## MnCo4Pd in P2/m, Pt substituting for Pd, 1 in 6
SevenNet-0 (machine-learned potential) results
substitution energy: -0.42 eV

## LaRuIn$_4$, (001) film, about 15 Å thick (on the ordered crystal's own axes)
MS-PBEl results
remark: doubtful: the average over energy may be far from the value at the Fermi level itself, and can even change the other way
density of states within about 0.2 eV of the Fermi level: 0.484 states/eV per atom

## V4Cr2Mn3 in P-3m1, (10-11) surface, 12.6 Å film
WC results
work function: 3.45 eV

## Rb2PdF2Cl2 in Pmm2, no. 25, potassium replacing rubidium (site 2 of 2), 1 of 8 replaced
HSE06 results
remark: doubtful
theoretical widest gap near the Fermi level: 3.470 eV

## (11$\bar{2}$0) CaPtGa surface in P$\bar{6}$m2, no. 187, 8.6 Å film
PBEsol results
surface energy: 1.12 J/m2

## LaScNi$_2$Si$_2$, (11-20) film, about 8 Å thick (on the ordered crystal's own axes)
r2SCAN results
work function: 3.77 eV

## (11$\bar{2}$0) NaNiO$_6$I surface in P312, no. 149, 9.9 Å film
r2SCAN+rVV10 results
electron affinity: 6.39 eV

## ScIrSn in P-62m, (10-10) surface, 13.0 Å film
HSE06 results
remark: doubtful: it includes the strain energy of another functional's geometry
surface energy: 1.66 J/m2

## MgPd6Ga8 in R-3
PBEsol results
density of states within about 0.4 eV of the Fermi level: 0.280 states/eV per atom
shear modulus (Hill average): 43.99 GPa
Young's modulus (Hill average): 118.0 GPa
elastic constant C11: 177.9 GPa
elastic constant C12: 83.94 GPa
elastic constant C13: 87.91 GPa

## InAlN2 in Pmm2
evGW0@r2SCAN results
theoretical widest gap near the Fermi level: 1.361 eV
theoretical gap between filled and empty levels: 1.361 eV
expt.: Al0.5In0.5N (alloy, wurtzite, P63mc): optical gap = 2.56 eV (film, sputtered on sapphire, degenerate n-type 10^20-10^21 cm-3, Burstein-Moss shifted)

## kesterite-type Cu$_2$ZnSnSe$_4$, Sc$_{Sn}$, 1 in 5
r2SCAN results
substitution energy: -2.79 eV

## MgIr$_2$Zn$_6$, (11-20) film, about 7 Å thick ({10-10} on the underlying hexagonal axes)
MS-PBEl results
remark: doubtful
density of states within about 0.2 eV of the Fermi level: 0.338 states/eV per atom

## (11$\bar{2}$0) CoNi$_3$ surface in R$\bar{3}$m, no. 166, 3.7 Å film
PBEsol results
net moment: 1.05 μB/atom

## V10Co in C2/m, (100) surface, 10.4 Å film
PBEsol results
work function: 3.72 eV

## PbGe$_{11}$O$_{16}$ in C222, no. 21
MACE-MPA-0 (machine-learned potential) results
energy of formation: -1.41 eV/atom

## (11$\bar{2}$0) CdSnS$_2$ surface in P6$_3$mc, no. 186, 9.9 Å film
HISS results
electron affinity: 3.54 eV